First-principles data

Compound	System	Method	Remark	Core-level Al 2p3/2 binding-energy shift (relative to the substrate's own line) [eV]	Initial-state part of the Al 2p3/2 shift (relative to the substrate's own line) [eV]	Final-state (screening) part of the Al 2p3/2 shift (relative to the substrate's own line) [eV]
pristine α-Al<sub>2</sub>O<sub>3</sub>(0001)	surface Al atom (bonded to 3 O, and to Se of the adsorbate; 0.3 Å above the adsorbate-free surface's top heavy atom) beside intact adsorbed H2Se, θ = 0.73 nm⁻²	r²SCAN ΔSCF on r²SCAN+rVV10 geometries	its lab check passed, but had no case like this; at best metastable, as a reacted form is lower	-0.16	-0.36	0.20